Computed values

HfTa2VS8 (P2/m) | r2SCAN+D3(BJ) | net spin moment: 0.16 μB per atom
HfCuLa3Se7 (P6_3) | r2SCAN | mass per unit volume: 6.228 g/cm^3 | average nearest-neighbor distance ⟨d_NN⟩: 2.569 Å | a: 10.57 Å | c lattice constant: 6.674 Å | mean Hf-site bond distance (CN = 4): 2.502 Å
AlAuAg2 (P4/mmm) | HSE12s | density of electronic states g(E) within roughly 0.2 eV on either side of the Fermi level: 0.267 states/eV per atom | Fermi velocity averaged over the Fermi surface: 11.16 10⁵ m/s
Ni9Mn2Hf (I4/mmm), I4/mmm order with 67% unlike pairs | r2SCAN | net spin moment: 0.92 μB per atom